## MoWTe4, sheet
r²SCAN results
ionization potential: 4.95 eV

## disilver sulfide [Cmcm, #63], (001)-plane biaxial strain: -0.8%
GGA-PBEsol results
lattice constant a: 4.615 Å
lattice constant b: 6.890 Å
lattice constant c: 7.301 Å
density: 7.090 g/cm³
mean distance to the nearest neighbour: 2.416 Å
shortest distance from S to its first shell of neighbours: 2.397 Å
experimental value: unstrained Ag2S (acanthite, P21/c): density = 7.3 g/cm³ (specific gravity)